Relaxed structures from a DFT study of Tc on Ge's site in GeO2 (P42/mnm)

They can include metastable forms and reference structures, such as a clean host or a free molecule. Learned potentials proposed many of the starting structures, and made any amorphous part.

A periodic cell (Ge47O96Tc, charge +2, net moment 1 μB), relaxed in HSE06:
144
Lattice="0 8.8155 8.5845 8.8155 0 -8.5845 0 8.8155 -8.5845" pbc="T T T"
O 7.469 7.469 -14.278
O 7.961 5.262 -12.865
O 5.262 7.961 -12.865
O 7.967 9.677 -12.872
Ge 6.611 6.611 -12.843
O 7.468 7.468 -11.435
Ge 4.406 8.817 -11.441
O 5.761 10.178 -11.445
O 7.465 11.899 -11.44
O 7.966 5.256 -10.015
Ge 6.611 6.611 -10.015
O 5.256 7.966 -10.015
O 3.549 9.674 -10.015
O 7.97 9.679 -10.015
Ge 6.617 11.014 -10.015
O 5.265 12.385 -10.015
O 7.938 14.1 -10.015
O 7.462 3.045 -8.586
O 5.755 5.755 -8.595
O 3.045 7.462 -8.586
O 7.468 7.468 -8.595
Ge 4.406 8.817 -8.589
Ge 0.051 8.867 -8.579
O 5.761 10.178 -8.585
O 7.465 11.899 -8.59
Ge 4.356 13.172 -8.579
O 5.762 14.578 -8.567
O 7.461 16.276 -8.567
O 7.959 0.844 -7.157
Ge 6.609 2.203 -7.152
O 5.256 3.546 -7.158
O 3.546 5.256 -7.158
O 7.961 5.261 -7.165
Ge 2.203 6.609 -7.152
Ge 6.611 6.611 -7.187
O 0.844 7.959 -7.157
O 5.262 7.961 -7.165
O 3.552 9.671 -7.16
O 7.967 9.677 -7.158
Ge 6.614 11.02 -7.152
O 5.264 12.378 -7.157
O 7.953 14.086 -7.157
Ge 2.204 11.019 -7.139
Ge 6.611 15.427 -7.069
O 5.754 5.754 -5.753
O 7.469 7.468 -5.752
O 5.76 1.346 -5.722
O 3.057 3.057 -5.723
O 7.463 3.061 -5.724
Ge 4.402 4.402 -5.73
Ge 8.811 4.412 -5.742
O 1.346 5.76 -5.722
O 3.062 7.463 -5.724
Ge 0.006 8.821 -5.715
Ge 4.412 8.811 -5.742
O 1.35 10.166 -5.723
O 5.76 10.161 -5.724
O 3.057 11.873 -5.722
O 7.463 11.877 -5.722
Ge 4.402 13.217 -5.715
Ge 8.811 13.227 -5.703
O 5.754 14.57 -5.693
Ge 6.611 6.611 -4.377
O 3.552 0.855 -4.286
Ge 6.614 2.204 -4.293
O 0.855 3.552 -4.286
O 5.264 3.563 -4.289
O 3.563 5.264 -4.289
O 7.953 5.27 -4.288
Ge 2.204 6.614 -4.293
O 0.862 7.967 -4.288
O 5.271 7.953 -4.288
O 3.552 9.671 -4.313
O 7.959 9.66 -4.289
Ge 2.204 11.019 -4.293
Ge 6.609 11.018 -4.293
O 0.855 12.367 -4.313
O 5.256 12.361 -4.287
O 3.546 14.071 -4.287
O 3.047 3.047 -2.863
Ge 0.002 4.406 -2.856
Ge 4.356 4.356 -2.866
O 1.363 5.76 -2.86
O 5.763 5.762 -2.879
O 3.084 7.465 -2.856
O 7.461 7.46 -2.879
Ge 0.002 8.817 -2.859
Ge 4.374 8.849 -2.896
O 5.758 10.139 -2.856
O 1.355 10.17 -2.86
O 3.053 11.868 -2.86
O 7.462 11.86 -2.86
Ge 0.034 13.189 -2.896
Ge 4.405 13.221 -2.859
O 1.323 14.573 -2.856
O 5.755 14.57 -2.851
O 3.045 16.278 -2.86
Ge 2.204 2.204 -1.431
O 0.859 3.548 -1.431
O 3.57 5.265 -1.431
Ge 2.198 6.617 -1.431
Tc 6.612 6.611 -1.431
O 5.285 7.938 -1.431
O 0.863 7.97 -1.431
O 3.566 9.657 -1.43
O 7.957 9.652 -1.431
Ge 2.204 11.019 -1.431
Ge 6.605 11.025 -1.431
O 0.842 12.381 -1.431
O 5.253 12.359 -1.431
O 3.544 14.069 -1.431
Ge 2.209 15.421 -1.431
O 0.837 16.773 -1.43
O 1.36 1.36 0.001
O 3.047 3.047 0.001
Ge 0.002 4.406 -0.005
O 1.363 5.76 -0.001
O 3.084 7.465 -0.005
Ge 0.002 8.817 -0.002
Ge 4.374 8.849 0.035
O 5.758 10.139 -0.005
O 1.355 10.17 -0.001
O 3.053 11.868 -0.001
Ge 0.034 13.189 0.035
Ge 4.405 13.221 -0.002
O 1.323 14.573 -0.005
O 0.855 3.552 1.425
O 3.563 5.263 1.428
Ge 2.204 6.614 1.432
O 0.862 7.967 1.426
O 5.271 7.953 1.427
Ge 2.204 11.019 1.432
O 3.552 9.671 1.452
O 0.855 12.367 1.452
O 1.346 5.76 2.861
O 3.062 7.463 2.863
Ge 0.006 8.821 2.854
Ge 4.412 8.811 2.881
O 1.35 10.166 2.861
Ge 2.203 6.609 4.291
O 0.844 7.959 4.296
Ge 2.204 11.019 4.278
Ge 0.051 8.866 5.718
O 1.36 10.176 5.722

A periodic cell (Ge47O96Tc, charge +1, net moment 2 μB), relaxed in HSE06:
144
Lattice="0 8.8155 8.5845 8.8155 0 -8.5845 0 8.8155 -8.5845" pbc="T T T"
O 7.464 7.469 -14.305
O 7.965 5.268 -12.877
Ge 6.613 6.616 -12.865
O 5.262 7.963 -12.875
O 7.964 9.667 -12.856
Ge 6.611 11.02 -12.873
Ge 8.813 4.409 -11.448
O 7.464 7.466 -11.436
Ge 4.406 8.818 -11.446
O 5.754 10.168 -11.443
O 7.463 11.876 -11.443
Ge 8.813 13.225 -11.446
O 7.962 5.256 -10.013
Ge 6.61 6.61 -10.011
O 5.252 7.963 -10.014
O 3.538 9.671 -10.011
O 7.96 9.671 -10.007
Ge 6.61 11.021 -10.014
O 5.26 12.371 -10.014
O 7.96 14.093 -10.011
O 7.469 3.044 -8.584
Ge 4.407 4.408 -8.584
O 5.754 5.755 -8.584
O 3.044 7.47 -8.584
O 7.461 7.462 -8.584
Ge 4.409 8.818 -8.584
O 5.751 10.171 -8.585
O 7.46 11.879 -8.585
Ge 8.813 13.222 -8.584
Ge 6.575 2.24 -7.15
O 5.254 3.561 -7.152
O 3.558 5.257 -7.153
O 7.962 5.253 -7.154
Ge 6.61 6.611 -7.157
O 5.255 7.962 -7.155
O 3.542 9.668 -7.154
O 7.959 9.672 -7.162
Ge 6.608 11.022 -7.157
O 5.257 12.374 -7.154
O 7.963 14.089 -7.154
O 7.959 0.856 -7.123
Ge 2.228 6.588 -7.14
O 0.875 7.94 -7.083
Ge 2.231 11.04 -7.131
Ge 6.591 15.399 -7.131
O 5.761 1.35 -5.724
O 3.058 3.059 -5.726
O 7.465 3.054 -5.724
Ge 4.406 4.41 -5.713
O 1.36 5.747 -5.713
O 5.757 5.757 -5.726
O 3.068 7.455 -5.713
O 7.465 7.464 -5.732
Ge 0.015 8.8 -5.66
Ge 4.408 8.814 -5.72
Ge 8.814 8.816 -5.747
O 1.346 10.166 -5.72
O 5.75 10.172 -5.729
O 3.059 11.877 -5.71
O 7.459 11.881 -5.729
Ge 4.404 13.227 -5.722
O 5.754 14.571 -5.71
O 5.263 3.552 -4.292
O 3.557 5.258 -4.287
O 7.962 5.263 -4.293
Ge 2.213 6.603 -4.281
Ge 6.615 6.614 -4.303
O 0.861 7.954 -4.259
O 5.267 7.966 -4.291
O 3.547 9.666 -4.292
O 7.954 9.677 -4.324
Ge 2.2 11.017 -4.28
Ge 6.602 11.029 -4.302
O 0.852 12.369 -4.29
O 5.257 12.373 -4.297
O 3.552 14.079 -4.291
O 3.06 3.06 -2.874
Ge 4.411 4.405 -2.861
O 1.355 5.75 -2.854
O 5.755 5.755 -2.874
O 3.065 7.46 -2.854
O 7.469 7.465 -2.863
Ge 4.407 8.818 -2.863
Ge 8.799 8.831 -2.923
O 1.35 10.167 -2.852
O 5.747 10.176 -2.871
O 3.058 11.874 -2.858
O 7.454 11.884 -2.871
Ge 4.409 13.222 -2.871
O 1.35 14.577 -2.86
O 5.756 14.573 -2.858
O 3.053 16.281 -2.86
Ge 0 8.815 -2.837
Ge 2.223 2.232 -1.453
Ge 6.583 6.592 -1.453
O 7.94 9.691 -1.501
O 0.855 16.776 -1.461
O 0.851 3.542 -1.43
O 3.558 5.257 -1.429
Ge 2.206 6.609 -1.427
O 0.855 7.96 -1.421
O 5.273 7.964 -1.43
O 3.56 9.669 -1.429
Ge 2.205 11.021 -1.427
Ge 6.587 11.044 -1.443
O 0.853 12.378 -1.429
O 5.256 12.374 -1.43
O 3.56 14.07 -1.431
Ge 2.24 15.391 -1.433
Tc 0 0 0
O 1.355 1.356 0
O 3.056 3.056 0
Ge 0.002 4.41 0
Ge 4.407 4.408 0
O 1.354 5.752 0.002
O 5.759 5.76 0
O 3.063 7.461 0.002
O 7.46 7.46 0
Ge 0 8.816 0
Ge 4.405 8.813 0
O 1.353 10.169 0
O 5.771 10.162 0
O 3.061 11.877 0
O 1.346 14.587 0.001
O 0.855 3.538 1.428
O 3.555 5.26 1.431
Ge 2.205 6.611 1.43
O 0.855 7.96 1.423
O 5.277 7.961 1.428
O 3.562 9.669 1.43
Ge 2.205 11.021 1.428
O 0.853 12.376 1.429
Ge 0.001 4.406 2.862
O 1.352 5.755 2.859
O 3.06 7.463 2.859
Ge 4.409 8.814 2.862
O 1.351 10.166 2.853
Ge 0.002 13.223 2.864
Ge 2.204 6.611 4.289
O 0.851 7.964 4.273
O 3.552 9.668 4.291
Ge 2.201 11.016 4.281
O 0.85 12.363 4.293
O 1.35 10.162 5.721

A periodic cell (Ge47O96Tc, net moment 3 μB), relaxed in HSE06:
144
Lattice="0 8.8155 8.5845 8.8155 0 -8.5845 0 8.8155 -8.5845" pbc="T T T"
O 7.468 7.464 -14.307
O 7.96 5.262 -12.873
Ge 6.612 6.614 -12.878
O 5.276 7.974 -12.887
O 7.96 9.671 -12.875
Ge 4.416 8.825 -11.458
Ge 8.806 13.215 -11.458
Ge 8.812 4.405 -11.444
O 7.461 7.468 -11.443
Ge 8.813 8.818 -11.443
O 5.759 10.168 -11.445
O 7.463 11.872 -11.445
O 7.959 5.26 -10.015
Ge 6.608 6.611 -10.015
O 5.245 7.954 -10.015
O 3.545 9.654 -10.015
O 7.959 9.672 -10.015
Ge 6.611 11.02 -10.015
O 5.263 12.368 -10.015
O 7.977 14.086 -10.015
Ge 8.795 0.02 -8.574
O 7.465 3.059 -8.58
Ge 4.427 4.389 -8.574
Ge 8.812 4.405 -8.586
O 5.759 5.757 -8.581
O 7.461 7.468 -8.586
Ge 4.416 8.825 -8.572
Ge 8.813 8.818 -8.586
O 5.759 10.168 -8.585
O 3.059 11.87 -8.586
O 7.463 11.872 -8.585
Ge 8.806 13.215 -8.572
O 5.761 14.572 -8.586
O 3.079 7.488 -8.491
Ge 6.611 2.205 -7.153
O 7.96 5.262 -7.157
Ge 6.612 6.614 -7.152
O 7.96 9.671 -7.154
Ge 2.205 11.021 -7.152
O 5.262 12.369 -7.154
Ge 6.61 15.426 -7.152
O 7.956 0.859 -7.146
O 5.266 3.55 -7.146
O 3.559 5.256 -7.146
Ge 2.203 6.612 -7.104
O 0.847 7.968 -7.146
O 5.276 7.974 -7.142
O 3.565 9.685 -7.142
Ge 6.611 11.02 -7.15
O 7.946 14.066 -7.142
O 5.759 1.353 -5.725
O 3.055 3.061 -5.722
O 7.463 3.057 -5.725
Ge 4.405 4.41 -5.718
Ge 8.811 4.405 -5.729
O 1.348 5.757 -5.695
O 5.754 5.761 -5.722
O 3.059 7.468 -5.695
O 7.468 7.464 -5.723
Ge 0.001 8.814 -5.718
Ge 4.411 8.82 -5.716
O 1.352 10.163 -5.722
O 5.759 10.168 -5.72
O 3.055 11.877 -5.723
O 7.463 11.872 -5.72
Ge 4.405 13.226 -5.727
Ge 8.811 13.22 -5.716
O 5.754 14.577 -5.723
O 3.565 0.87 -4.303
Ge 2.205 2.205 -4.293
Ge 6.611 2.205 -4.296
O 0.853 3.553 -4.288
O 5.262 3.554 -4.291
O 3.555 5.261 -4.284
O 7.946 5.251 -4.303
Ge 2.203 6.612 -4.272
Ge 6.61 6.61 -4.293
O 0.852 7.964 -4.284
O 5.263 7.963 -4.288
O 3.554 9.672 -4.288
O 7.956 9.675 -4.299
Ge 2.201 11.019 -4.293
Ge 6.611 11.02 -4.292
O 0.842 12.355 -4.303
O 5.266 12.365 -4.299
O 3.559 14.072 -4.299
O 1.327 14.552 -2.954
O 3.079 16.304 -2.954
O 3.059 3.054 -2.859
Ge 4.409 4.407 -2.859
O 1.349 5.757 -2.853
O 5.761 5.756 -2.859
O 3.058 7.467 -2.853
O 7.463 7.468 -2.864
Ge 4.411 8.82 -2.859
Ge 8.795 8.836 -2.871
O 1.348 10.17 -2.859
O 5.757 10.166 -2.865
O 3.059 11.872 -2.864
O 7.465 11.874 -2.865
Ge 4.427 13.204 -2.871
O 5.759 14.572 -2.864
Ge 2.202 2.201 -1.43
O 0.851 3.552 -1.43
O 3.555 5.26 -1.43
Ge 2.203 6.612 -1.43
Ge 6.614 6.613 -1.43
O 0.851 7.964 -1.43
O 5.264 7.964 -1.43
O 3.555 9.673 -1.43
O 7.943 9.688 -1.43
Ge 2.204 11.023 -1.43
Ge 6.611 11.02 -1.43
O 0.862 12.386 -1.43
O 5.279 12.352 -1.43
O 3.6 14.031 -1.43
Tc 2.203 15.428 -1.43
O 0.807 16.824 -1.43
O 1.348 1.353 0.004
Ge 4.409 4.407 -0.002
O 1.349 5.757 -0.007
O 3.058 7.467 -0.007
O 7.463 7.468 0.004
Ge 4.411 8.82 -0.001
O 1.348 10.17 -0.002
O 5.757 10.166 0.005
O 3.059 11.872 0.004
O 1.327 14.552 0.093
O 0.853 3.553 1.428
O 3.555 5.261 1.423
Ge 2.203 6.612 1.412
O 0.852 7.964 1.423
O 5.263 7.963 1.428
O 3.554 9.672 1.428
Ge 2.201 11.019 1.433
O 0.842 12.355 1.442
O 1.348 5.757 2.834
O 3.059 7.468 2.834
Ge 0.001 8.814 2.857
Ge 4.411 8.82 2.855
O 1.352 10.163 2.862
Ge 2.203 6.612 4.244
O 0.847 7.968 4.286
O 1.348 10.168 5.72

A periodic cell (Ge47O96Tc, charge +2, net moment 1 μB), relaxed in DD-r2SCAN (24.9% exact exchange):
144
Lattice="0 8.7384 8.5328 8.7384 0 -8.5328 0 8.7384 -8.5328" pbc="T T T"
O 7.406 7.407 -14.19
O 7.889 5.219 -12.787
Ge 6.554 6.554 -12.765
O 5.218 7.89 -12.787
O 7.895 9.596 -12.794
O 7.405 7.406 -11.366
Ge 4.367 8.74 -11.371
O 5.707 10.087 -11.375
O 7.403 11.798 -11.371
O 7.894 5.214 -9.955
Ge 6.554 6.554 -9.955
O 5.213 7.894 -9.955
O 3.515 9.593 -9.955
O 7.897 9.598 -9.955
Ge 6.559 10.918 -9.955
O 5.224 12.278 -9.955
O 7.87 13.976 -9.954
O 7.4 3.021 -8.534
O 5.702 5.702 -8.543
O 3.02 7.401 -8.534
O 7.405 7.406 -8.543
Ge 4.367 8.74 -8.538
Ge 0.048 8.787 -8.527
O 5.707 10.087 -8.534
O 7.403 11.798 -8.538
Ge 4.32 13.06 -8.527
O 5.708 14.447 -8.508
O 7.399 16.138 -8.508
O 7.887 0.841 -7.113
Ge 6.552 2.184 -7.109
O 5.212 3.512 -7.115
O 3.512 5.213 -7.115
O 7.889 5.219 -7.122
Ge 2.184 6.552 -7.109
Ge 6.554 6.554 -7.144
O 0.84 7.888 -7.113
O 5.218 7.89 -7.122
O 3.519 9.589 -7.117
O 7.895 9.596 -7.115
Ge 2.184 10.923 -7.097
Ge 6.555 10.924 -7.109
O 5.22 12.268 -7.113
O 7.881 13.965 -7.113
Ge 6.554 15.293 -7.024
O 5.707 1.332 -5.687
O 3.033 3.034 -5.688
O 7.4 3.038 -5.689
Ge 4.363 4.364 -5.696
Ge 8.734 4.374 -5.708
O 1.331 5.707 -5.687
O 5.701 5.702 -5.719
O 3.037 7.401 -5.689
O 7.406 7.407 -5.719
Ge 0.006 8.745 -5.68
Ge 4.373 8.735 -5.708
O 1.336 10.075 -5.689
O 5.707 10.07 -5.689
O 3.033 11.772 -5.689
O 7.4 11.776 -5.687
Ge 4.363 13.102 -5.68
Ge 8.734 13.112 -5.668
O 5.701 14.44 -5.658
Ge 6.554 6.554 -4.353
O 3.519 0.851 -4.26
Ge 6.555 2.186 -4.267
O 0.85 3.519 -4.26
O 5.22 3.529 -4.263
O 3.529 5.221 -4.263
O 7.881 5.226 -4.263
Ge 2.185 6.556 -4.267
O 0.857 7.895 -4.261
O 5.226 7.882 -4.263
O 3.517 9.59 -4.288
O 7.887 9.579 -4.263
Ge 2.184 10.923 -4.268
Ge 6.552 10.923 -4.267
O 0.851 12.256 -4.288
O 5.212 12.251 -4.261
O 3.512 13.951 -4.261
O 5.708 5.708 -2.868
O 7.399 7.4 -2.868
Ge 4.333 8.775 -2.88
Ge 0.036 13.072 -2.88
O 3.024 3.024 -2.844
Ge 4.321 4.321 -2.85
Ge 0.001 4.368 -2.838
O 1.348 5.707 -2.842
O 3.059 7.403 -2.838
Ge 0.002 8.741 -2.842
O 5.705 10.048 -2.838
O 1.34 10.079 -2.844
O 3.028 11.767 -2.844
O 7.4 11.76 -2.842
Ge 4.367 13.106 -2.842
O 1.309 14.444 -2.838
O 5.702 14.441 -2.833
O 3.02 16.139 -2.842
Ge 2.184 2.185 -1.422
O 0.854 3.516 -1.422
O 3.539 5.225 -1.422
Ge 2.179 6.56 -1.422
Tc 6.554 6.554 -1.422
O 0.859 7.898 -1.422
O 5.237 7.871 -1.422
O 3.53 9.577 -1.422
O 7.883 9.569 -1.422
Ge 2.184 10.923 -1.422
Ge 6.548 10.929 -1.422
O 5.21 12.249 -1.422
O 0.838 12.269 -1.422
O 3.51 13.949 -1.422
Ge 2.19 15.287 -1.422
O 0.83 16.622 -1.422
O 1.345 1.346 0.001
O 3.024 3.024 0.001
Ge 0.001 4.368 -0.005
O 1.348 5.707 -0.001
O 3.059 7.403 -0.005
Ge 0.002 8.741 -0.002
Ge 4.333 8.775 0.036
O 5.705 10.048 -0.005
O 1.34 10.079 0
O 3.028 11.767 0
Ge 0.036 13.072 0.036
Ge 4.367 13.106 -0.002
O 1.309 14.444 -0.005
O 0.85 3.519 1.416
O 3.529 5.221 1.42
Ge 2.185 6.556 1.424
O 0.857 7.895 1.418
O 5.226 7.882 1.419
O 3.517 9.59 1.445
Ge 2.184 10.923 1.425
O 0.851 12.256 1.445
O 1.331 5.707 2.844
O 3.037 7.401 2.846
Ge 0.006 8.745 2.837
O 1.336 10.075 2.845
Ge 4.373 8.735 2.865
Ge 2.184 6.552 4.265
O 0.84 7.888 4.27
Ge 2.184 10.923 4.254
Ge 0.048 8.787 5.683
O 1.345 10.084 5.688

A periodic cell (Ge47O96Tc, charge +1, net moment 2 μB), relaxed in DD-r2SCAN (24.9% exact exchange):
144
Lattice="0 8.7384 8.5328 8.7384 0 -8.5328 0 8.7384 -8.5328" pbc="T T T"
O 7.401 7.406 -14.218
O 7.893 5.225 -12.8
Ge 6.556 6.558 -12.787
O 5.219 7.891 -12.797
O 7.891 9.585 -12.778
Ge 6.553 10.923 -12.795
Ge 8.736 4.37 -11.379
O 7.401 7.403 -11.367
Ge 4.367 8.741 -11.377
O 5.701 10.076 -11.374
O 7.4 11.775 -11.374
Ge 8.736 13.109 -11.377
O 7.889 5.212 -9.953
Ge 6.552 6.553 -9.951
O 5.209 7.89 -9.953
O 3.505 9.589 -9.951
Ge 6.552 10.925 -9.954
O 5.216 12.26 -9.955
O 7.887 13.972 -9.951
O 7.887 9.589 -9.947
O 7.408 3.019 -8.533
Ge 4.369 4.369 -8.532
O 5.701 5.702 -8.532
O 3.018 7.409 -8.532
O 7.399 7.4 -8.532
Ge 4.371 8.741 -8.532
O 5.698 10.079 -8.534
O 7.397 11.778 -8.534
Ge 8.736 13.106 -8.532
O 7.886 0.852 -7.074
Ge 6.518 2.22 -7.107
O 5.211 3.527 -7.11
O 3.524 5.214 -7.111
O 7.889 5.209 -7.112
Ge 2.208 6.53 -7.096
Ge 6.552 6.553 -7.114
O 5.211 7.89 -7.112
O 3.509 9.586 -7.11
O 7.887 9.59 -7.12
Ge 2.214 10.945 -7.087
Ge 6.55 10.926 -7.114
O 5.213 12.263 -7.111
O 7.89 13.968 -7.11
Ge 6.531 15.262 -7.087
O 0.871 7.867 -7.033
O 5.708 1.336 -5.689
O 3.034 3.035 -5.692
O 7.402 3.03 -5.689
Ge 4.367 4.371 -5.679
O 1.346 5.694 -5.678
O 5.704 5.704 -5.692
O 3.045 7.392 -5.678
O 7.403 7.402 -5.698
Ge 4.37 8.736 -5.686
Ge 8.737 8.739 -5.713
O 1.332 10.076 -5.685
O 5.697 10.08 -5.695
O 3.036 11.776 -5.675
O 7.397 11.78 -5.695
Ge 4.365 13.111 -5.687
O 5.701 14.441 -5.675
Ge 0.015 8.723 -5.624
O 5.22 3.518 -4.267
O 3.524 5.214 -4.262
O 7.89 5.219 -4.268
Ge 2.193 6.545 -4.256
Ge 6.557 6.556 -4.278
O 5.224 7.893 -4.265
O 3.513 9.584 -4.267
O 7.881 9.595 -4.299
Ge 2.18 10.921 -4.254
Ge 6.544 10.933 -4.277
O 0.847 12.258 -4.264
O 5.214 12.263 -4.27
O 3.518 13.959 -4.265
O 0.856 7.882 -4.233
O 3.037 3.036 -2.858
O 5.702 5.701 -2.858
Ge 8.722 8.755 -2.908
O 5.693 10.085 -2.854
O 7.391 11.784 -2.854
Ge 4.37 13.106 -2.853
Ge 4.372 4.366 -2.845
O 1.341 5.698 -2.837
O 3.041 7.397 -2.837
O 7.406 7.402 -2.847
Ge 0 8.738 -2.819
Ge 4.368 8.741 -2.846
O 1.335 10.075 -2.834
O 3.034 11.773 -2.841
O 1.335 14.447 -2.843
O 5.703 14.443 -2.841
O 3.029 16.142 -2.843
O 7.866 9.61 -1.499
O 0.851 16.626 -1.458
Ge 2.206 2.215 -1.445
O 0.847 3.51 -1.422
O 3.524 5.214 -1.422
Ge 6.523 6.532 -1.445
Ge 2.187 6.551 -1.419
O 0.851 7.887 -1.413
O 5.228 7.891 -1.422
O 3.526 9.588 -1.42
Ge 2.186 10.925 -1.418
Ge 6.529 10.947 -1.436
O 0.848 12.268 -1.421
O 5.213 12.264 -1.421
O 3.527 13.95 -1.422
Ge 2.219 15.258 -1.425
Tc -0.001 0 0
O 1.347 1.348 0
O 3.034 3.034 0
Ge 0.002 4.371 0
Ge 4.369 4.369 0
O 1.34 5.699 0.001
O 5.704 5.704 0
O 3.039 7.398 0.001
O 7.39 7.391 0
Ge 0 8.739 0
Ge 4.367 8.736 0
O 1.338 10.077 0
O 5.72 10.069 0
O 3.036 11.775 0
O 1.33 14.459 0.001
O 0.85 3.506 1.419
O 3.521 5.217 1.423
Ge 2.186 6.553 1.421
O 0.85 7.888 1.414
O 5.233 7.888 1.419
O 3.529 9.587 1.421
Ge 2.185 10.925 1.419
O 0.848 12.265 1.42
Ge 0.001 4.368 2.845
O 1.337 5.702 2.842
O 3.036 7.401 2.842
Ge 4.37 8.737 2.845
O 1.336 10.074 2.835
Ge 0.002 13.107 2.847
O 0.846 7.892 4.246
Ge 2.184 6.554 4.263
O 3.519 9.586 4.265
Ge 2.182 10.919 4.255
O 0.845 12.252 4.267
O 1.337 10.071 5.686

A periodic cell (Ge47O96Tc, net moment 3 μB), relaxed in DD-r2SCAN (24.9% exact exchange):
144
Lattice="0 8.7384 8.5328 8.7384 0 -8.5328 0 8.7384 -8.5328" pbc="T T T"
O 7.406 7.4 -14.221
O 7.888 5.218 -12.795
Ge 6.555 6.556 -12.8
O 5.234 7.902 -12.81
O 7.888 9.588 -12.797
Ge 8.735 4.366 -11.375
O 7.398 7.405 -11.374
Ge 4.379 8.748 -11.389
Ge 8.737 8.74 -11.374
O 5.707 10.076 -11.375
O 7.4 11.77 -11.375
Ge 8.728 13.098 -11.389
O 7.887 5.216 -9.954
Ge 6.55 6.553 -9.954
O 5.201 7.881 -9.954
O 3.511 9.571 -9.954
O 7.887 9.59 -9.954
Ge 6.554 10.923 -9.954
O 5.22 12.257 -9.954
O 7.906 13.966 -9.954
Ge 8.717 0.022 -8.521
O 7.403 3.034 -8.527
Ge 4.39 4.348 -8.521
Ge 8.735 4.366 -8.534
O 5.707 5.703 -8.528
O 7.398 7.405 -8.535
Ge 4.379 8.748 -8.519
Ge 8.737 8.74 -8.534
O 5.707 10.076 -8.533
O 3.036 11.768 -8.535
O 7.4 11.77 -8.533
Ge 8.728 13.098 -8.519
O 5.709 14.441 -8.535
O 3.057 7.427 -8.434
O 7.884 0.854 -7.102
Ge 6.554 2.185 -7.109
O 5.223 3.515 -7.102
O 3.526 5.212 -7.103
O 7.888 5.218 -7.113
Ge 2.184 6.554 -7.06
Ge 6.555 6.556 -7.109
O 0.842 7.896 -7.103
O 5.234 7.902 -7.098
O 3.532 9.604 -7.098
O 7.888 9.588 -7.111
Ge 2.187 10.924 -7.109
Ge 6.554 10.923 -7.106
O 5.219 12.258 -7.111
O 7.873 13.944 -7.098
Ge 6.553 15.29 -7.109
O 5.706 1.338 -5.69
O 3.031 3.037 -5.688
O 7.401 3.032 -5.69
Ge 4.367 4.372 -5.683
Ge 8.734 4.366 -5.695
O 1.334 5.703 -5.66
O 5.701 5.708 -5.688
O 3.035 7.405 -5.66
O 7.406 7.4 -5.688
Ge 0.002 8.737 -5.683
Ge 4.373 8.742 -5.681
O 1.338 10.071 -5.688
O 5.706 10.076 -5.686
O 3.031 11.775 -5.688
O 7.401 11.77 -5.686
Ge 4.367 13.11 -5.693
Ge 8.734 13.104 -5.681
O 5.702 14.446 -5.688
O 3.532 0.866 -4.277
Ge 2.187 2.186 -4.267
Ge 6.554 2.185 -4.27
O 0.848 3.519 -4.262
O 5.219 3.52 -4.264
O 3.521 5.217 -4.257
O 7.873 5.206 -4.277
Ge 6.553 6.552 -4.267
O 0.847 7.891 -4.257
O 5.219 7.89 -4.262
O 3.521 9.589 -4.262
O 7.884 9.593 -4.274
Ge 2.182 10.922 -4.267
Ge 6.554 10.923 -4.266
O 0.836 12.242 -4.277
O 5.223 12.254 -4.274
O 3.526 13.951 -4.273
Ge 2.184 6.554 -4.246
Ge 8.717 8.76 -2.854
Ge 4.39 13.087 -2.854
O 1.311 14.419 -2.942
O 3.057 16.165 -2.942
O 3.036 3.03 -2.841
Ge 4.37 4.368 -2.841
O 1.334 5.704 -2.836
O 5.709 5.703 -2.841
O 3.034 7.404 -2.836
O 7.4 7.405 -2.848
Ge 4.372 8.742 -2.842
O 1.333 10.078 -2.841
O 5.704 10.074 -2.848
O 3.036 11.77 -2.848
O 7.403 11.773 -2.848
O 5.707 14.441 -2.848
Ge 2.183 2.182 -1.421
O 0.847 3.518 -1.421
O 3.522 5.217 -1.421
Ge 2.184 6.554 -1.421
Ge 6.557 6.555 -1.421
O 0.847 7.892 -1.421
O 5.22 7.892 -1.421
O 3.522 9.59 -1.421
O 7.87 9.607 -1.421
Ge 2.186 10.926 -1.421
Ge 6.554 10.923 -1.421
O 5.237 12.24 -1.421
O 0.858 12.275 -1.421
O 3.572 13.904 -1.421
Tc 2.184 15.292 -1.421
O 0.796 16.68 -1.421
O 1.333 1.338 0.005
Ge 4.37 4.368 -0.002
O 1.334 5.704 -0.007
O 3.034 7.404 -0.007
O 7.4 7.405 0.005
Ge 4.372 8.742 -0.001
O 1.333 10.078 -0.002
O 5.704 10.074 0.006
O 3.036 11.77 0.005
O 1.311 14.419 0.099
O 0.848 3.519 1.419
O 3.521 5.217 1.414
Ge 2.184 6.554 1.403
O 0.847 7.891 1.414
O 5.219 7.89 1.419
O 3.521 9.589 1.419
Ge 2.182 10.922 1.424
O 0.836 12.242 1.434
O 1.334 5.703 2.817
O 3.035 7.405 2.817
Ge 0.002 8.737 2.84
Ge 4.373 8.742 2.838
O 1.338 10.071 2.845
Ge 2.184 6.554 4.217
O 0.843 7.896 4.26
O 1.333 10.077 5.685
